{"compound": "substitutional Re on the Sn site in freestanding 1T-SnS₂ monolayer", "method": "hybrid DFT (HSE06)", "remark": "such values missed their lab check", "E(+/0) - E_VBM [eV]": 0.34, "E_CBM - E(+/0) [eV]": 2.19, "ε(+1/0) vs. vacuum [eV]": -7.11, "E(0/-) - E_VBM [eV]": 2.05, "E_CBM - E(0/-) [eV]": 0.48, "ε(0/-1) vs. vacuum [eV]": -5.40}
{"compound": "Ti₂CN", "space_group": "I4₁/amd", "system": "vacancy-assisted Nb migration, atomically ordered alloy, impurity substituting for titanium and paired with a vacant titanium site", "method": "DFT (r2SCAN)", "remark": "this method missed its lab check", "diffusion activation energy at constant vacancy concentration [eV]": 4.53}
{"compound": "gaseous HfOF2", "system": "name: difluorooxohafnium", "method": "binary-encounter-Bethe (BEB) theory on G0W0 levels//ωB97X-D3(BJ)", "remark": "not checked against measurements", "total electron-impact ionization cross section at 12 eV [Å²]": 0.124, "total electron-impact ionization cross section at 15 eV [Å²]": 0.741, "total electron-impact ionization cross section at 20 eV [Å²]": 2.38, "total electron-impact ionization cross section at 30 eV [Å²]": 4.77, "total electron-impact ionization cross section at 50 eV [Å²]": 7.11, "total electron-impact ionization cross section at 70 eV [Å²]": 8.03}
{"compound": "diffusive transport of titanium along the Σ5[001](210) symmetric tilt GB in tungsten (bcc)", "method": "DFT (r2SCAN)", "remark": "this method missed its lab check", "energy of substitutional Ti above the most favourable Ti configuration there [eV]": 0.00, "relative stability of the Ti_W–V_W pair (energy above the most stable Ti state there) [eV]": 0.40, "ΔE of the Ti interstitial or interstitialcy vs. the most stable Ti configuration there [eV]": 2.57}
{"compound": "gaseous MgCl(NEtMe)", "system": "name: chloro(ethylmethylamido)magnesium", "method": "G0W0@ωB97X-D3(BJ)//ωB97X-D3(BJ)", "remark": "not checked against measurements", "negative of the energy of occupied level 2 relative to vacuum, counted from the highest, degenerate levels grouped [eV]": 11.0, "negative of the energy of occupied level 3 relative to vacuum, counted from the highest, degenerate levels grouped [eV]": 11.3, "negative of the energy of occupied level 4 relative to vacuum, counted from the highest, degenerate levels grouped [eV]": 12.4, "negative of the energy of occupied level 5 relative to vacuum, counted from the highest, degenerate levels grouped [eV]": 12.6, "negative of the energy of occupied level 6 relative to vacuum, counted from the highest, degenerate levels grouped [eV]": 13.1, "negative of the energy of occupied level 7 relative to vacuum, counted from the highest, degenerate levels grouped [eV]": 13.9}
{"compound": "niobium arsenide (NbAs)", "space_group": "I4₁md", "system": "free-standing (112) slab, 1.13 nm thick,, 10 atomic layers thick, different top and bottom surfaces, ordered adsorption of F (3.2 atoms/nm²) on the Nb-terminated top only, conduction along [111̄] at 300 K", "method": "RPBE on rescaled r2SCAN geometries", "remark": "not checked against measurements; functionals differ widely on its moments", "ballistic conductance per unit width for a Fermi level shift of -0.2 eV [G₀/nm]": 1.74, "ballistic conductance per unit width for a Fermi level shift of -0.1 eV [G₀/nm]": 2.50, "ballistic conductance per unit width for a Fermi level shift of +0.1 eV [G₀/nm]": 2.24, "ballistic conductance per unit width for a Fermi level shift of +0.2 eV [G₀/nm]": 2.79}
{"compound": "α-alumina", "system": "Y-on-Al substitution neighboring an O interstitial, charge -1, spin 1/2, about C1 symmetry, nucleus: O with 4 Al at 1.85 to 1.98 Å, 2.23 Å from the atom with the most spin", "method": "DD-PBE0 on HSE06 geometries", "remark": "this charge is never the stable one", "Fermi contact hyperfine coupling a_iso of ¹⁷O [MHz]": -22.3, "electron–nuclear dipolar coupling constant T for ¹⁷O (A∥ = A_iso + 2T) [MHz]": -5.84, "¹⁷O NQCC [MHz]": 2.16, "∫(ρ↑ − ρ↓) dV over the atom's Voronoi cell [electrons]": 0.031}
{"compound": "CH₂CCCCH* → CH₂CCC* + CH* on Co/Si-terminated CoSi₂(110)", "method": "rev-vdW-DF2", "remark": "not checked against measurements", "reaction energy with each species adsorbed separately [eV]": 0.23}
{"compound": "baddeleyite (zirconia)", "system": "Ge-on-Zr substitution neighboring an O vacancy, charge +1, spin 1/2, on the O site with 3 Zr at a mean 2.09 Å, about C1 symmetry, nucleus: Zr with 7 O at 2.06 to 2.28 Å, 3.72 Å from the atom with the most spin", "method": "PBEsol on HSE06 geometries", "remark": "this charge is never the stable one", "⁹¹Zr quadrupole coupling constant C_Q [MHz]": -20.5, "∫(ρ↑ − ρ↓) dV over the atom's Voronoi cell [electrons]": 0.006}
{"compound": "amorphous oxide with a metal composition of In:Ga:Zn = 1:2:1", "system": "In atom (bonded to 6 O; 3.14 Å from the defect) at interstitial H (charge +1; as a hydroxyl; nearest metals Ga at 2.4 Å, Ga at 2.5 Å, Zn at 2.9 Å, In at 3.1 Å and Ga at 3.2 Å)", "method": "LAK on r2SCAN geometries", "remark": "such values missed their lab check, which had only other elements; a learned potential made the glass", "¹¹⁵In nuclear quadrupole coupling constant (C_Q) [MHz]": 125}
{"compound": "Si(100)-(2×1), with one F on each dimer atom", "system": "N atom (in C9H17HfN2; bonded to 2 C and Hf; one of 2 alike) of reacted HfCp(NMe2)3 (split into C9H17FHfN2 (with F from the slab, with no bond to the surface) and C2H6N (on Si)), coverage 0.85 per nm²", "method": "HSE06 ΔSCF on r2SCAN+rVV10 geometries", "remark": "its lab check passed, but had no case like this; other products may be lower", "E_B(N 1s) (adsorbate-free surface E_vac = 0, calibrated to one experimental line) [eV]": 403.47}
{"compound": "w-aluminum nitride", "system": "Y-on-Al substitution neighboring a Zr-on-Al substitution, charge 0, spin 1/2, about Cs symmetry, nucleus: N with 2 Al at 1.82 Å, 1 Zr at 2.14 Å and 1 Y at 2.17 Å, 2.14 Å from the atom with the most spin", "method": "r2SCAN on HSE06 geometries", "remark": "in a test radical the isotropic part was over 25% off the all-electron value", "isotropic ¹⁴N hfcc [MHz]": 0.07, "dipolar hyperfine coupling T of ¹⁴N (A∥ = A_iso + 2T) [MHz]": 2.25}
{"compound": "dissociation of adsorbed N₂O into adsorbed NO and N on Rh(111) at an EtCp precoverage of 1.9 nm⁻²", "system": "surface cell area 1.57 nm²", "method": "optB88-vdW//rev-vdW-DF2", "remark": "the same calculation in rev-vdW-DF2 missed its lab check on clean surfaces' barriers", "activation energy (E_a) relative to the adsorbed reactant state [eV]": 0.53, "activation energy of the reverse reaction from the separately adsorbed products [eV]": 2.14, "apparent activation barrier, referenced to the gas-phase reactant [eV]": -0.41}
{"compound": "hafnium silicate (HfSiO₄)", "space_group": "I4₁/amd", "system": "Cd-on-Hf substitution", "method": "DFT (r2SCAN)", "shortest Cd–O bond length, q = 0 [Å]": 2.15, "cadmium displacement from the lattice site in the 0 charge state [Å]": 0.23, "shortest Cd–O bond length, q = -1 [Å]": 2.20, "cadmium displacement from the lattice site in the -1 charge state [Å]": 0.05, "shortest Cd–O bond length, q = -2 [Å]": 2.22, "cadmium displacement from the lattice site in the -2 charge state [Å]": 0.00}
{"compound": "amorphous Ga₂O₃ (a-Ga₂O₃)", "system": "Ga atom (with a share of the trapped electrons; neighbours O at 1.87, 1.89 and 1.96 Å; nearest metal Ga at 2.49 Å; 1.41 Å from the defect) at an O vacancy (charge 0; the missing O was bonded to 2 Ga; nearest metals Ga at 1.4 Å, Ga at 1.6 Å, Ga at 2.7 Å, Ga at 3.6 Å and Ga at 3.6 Å)", "method": "HSE06 ΔSCF on r2SCAN geometries", "remark": "not checked against measurements; a learned potential made the glass", "Ga 2p chemical shift in binding energy, referenced to the average of all Ga sites in the defect-free film [eV]": -0.12}
{"compound": "copper dialuminide (CuAl₂)", "space_group": "I4/mcm", "system": "Bi-on-Al substitution", "method": "DFT (r2SCAN)", "remark": "not checked against measurements", "solution energy of Bi relative to bulk Bi and bulk Al [eV]": 1.68}